r²SCAN gives CaZn2GaAl (space group Imm2) an ε′(633 nm) of 5.3 and a dielectric loss factor ε″ at 633 nm wavelength of 22.
r²SCAN+rVV10 predicts that Y5BiSb4 (space group R-3m) has an ε′(633 nm) of 8.5 and a dielectric loss factor ε″ at 633 nm wavelength of 12.
r²SCAN gives Li5In4 (space group P-3m1) an ε′(633 nm) of 12 and a dielectric loss factor ε″ at 633 nm wavelength of 26.
r²SCAN+rVV10 predicts that La6As2Te3S (space group C2/m) has an ε′(633 nm) of 4.3 and a dielectric loss factor ε″ at 633 nm wavelength of 2.0.
r²SCAN gives SrY2Pt9 (space group R-3m) an ε′(633 nm) of -7.2 and a dielectric loss factor ε″ at 633 nm wavelength of 25.
r²SCAN gives LaRh12B6 (space group R-3m) an ε′(633 nm) of -1.9 and a dielectric loss factor ε″ at 633 nm wavelength of 25.
r²SCAN+rVV10 predicts that BaLa3Se4 (space group P63/mmc) has an ε′(633 nm) of 0.70 and a dielectric loss factor ε″ at 633 nm wavelength of 2.2.
r²SCAN gives Sc4GaC2Bi (space group P-6m2) an ε′(633 nm) of 0.28 and a dielectric loss factor ε″ at 633 nm wavelength of 15.
r²SCAN predicts that LaNiAs (space group P-6m2) has an ε′(633 nm) of 6.3 and a dielectric loss factor ε″ at 633 nm wavelength of 16.
r²SCAN gives Zr6FeZn2 (space group P-62m) an ε′(633 nm) of 0.11 and a dielectric loss factor ε″ at 633 nm wavelength of 21.
r²SCAN gives Sc6SiSe2S3 (space group C2/m) an ε′(633 nm) of 3.2 and a dielectric loss factor ε″ at 633 nm wavelength of 5.2.
r²SCAN predicts that Sr2MgAg3Al4 (space group P-4m2) has an ε′(633 nm) of -13 and a dielectric loss factor ε″ at 633 nm wavelength of 12.
r²SCAN gives PdPtSb (space group P4/nmm) an ε′(633 nm) of -4.1 and a dielectric loss factor ε″ at 633 nm wavelength of 18.
r²SCAN gives NiIr2Sn4 (space group R-3m) an ε′(633 nm) of -0.25 and a dielectric loss factor ε″ at 633 nm wavelength of 16.
r²SCAN gives La5RhAg4 (space group P4/mmm) an ε′(633 nm) of 0.78 and a dielectric loss factor ε″ at 633 nm wavelength of 13.
r²SCAN+rVV10 predicts that Ca3Rh2Bi4 (space group C2/m) has an ε′(633 nm) of 0.53 and a dielectric loss factor ε″ at 633 nm wavelength of 14.
r²SCAN predicts that LaRuGe3 (space group I4mm) has an ε′(633 nm) of -0.45 and a dielectric loss factor ε″ at 633 nm wavelength of 24.
r²SCAN+rVV10 gives BiAs (space group Fm-3m) an ε′(633 nm) of -52 and a dielectric loss factor ε″ at 633 nm wavelength of 13.
r²SCAN gives Ti6FePd (space group C2/m) an ε′(633 nm) of -0.38 and a dielectric loss factor ε″ at 633 nm wavelength of 28.
r²SCAN predicts that Ca2Rh5InAs2 (space group P4/mbm) has an ε′(633 nm) of -0.49 and a dielectric loss factor ε″ at 633 nm wavelength of 19.
r²SCAN gives VMo2Rh9 (space group P4/mmm) an ε′(633 nm) of -5.9 and a dielectric loss factor ε″ at 633 nm wavelength of 66.
r²SCAN gives Ni12Pt2Si7 (space group P-6) an ε′(633 nm) of 1.0 and a dielectric loss factor ε″ at 633 nm wavelength of 20.
r²SCAN gives BaAuGa3 (space group I4mm) an ε′(633 nm) of -10 and a dielectric loss factor ε″ at 633 nm wavelength of 14.
r²SCAN predicts that TiB (space group Cmcm) has an ε′(633 nm) of 4.1 and a dielectric loss factor ε″ at 633 nm wavelength of 16.
r²SCAN gives Sr3Pd2Si4 (space group C2/m) an ε′(633 nm) of -0.44 and a dielectric loss factor ε″ at 633 nm wavelength of 12.
r²SCAN predicts that Y3Ir2Al9 (space group Immm) has an ε′(633 nm) of -2.0 and a dielectric loss factor ε″ at 633 nm wavelength of 25.
r²SCAN gives Au4SnSb (space group C2/m) an ε′(633 nm) of -24 and a dielectric loss factor ε″ at 633 nm wavelength of 20.
r²SCAN gives PdPtAuSn (space group I-4m2) an ε′(633 nm) of -0.75 and a dielectric loss factor ε″ at 633 nm wavelength of 13.
r²SCAN gives Ca2LaAu2 (space group P4/mbm) an ε′(633 nm) of -5.7 and a dielectric loss factor ε″ at 633 nm wavelength of 13.
r²SCAN predicts that ErCd2 (space group P6/mmm) has an ε′(633 nm) of -7.9 and a dielectric loss factor ε″ at 633 nm wavelength of 12.
r²SCAN predicts that MgZn (space group Cmmm) has an ε′(633 nm) of -30 and a dielectric loss factor ε″ at 633 nm wavelength of 19.
r²SCAN gives V2Mn (space group I4/mmm) an ε′(633 nm) of 7.8 and a dielectric loss factor ε″ at 633 nm wavelength of 35.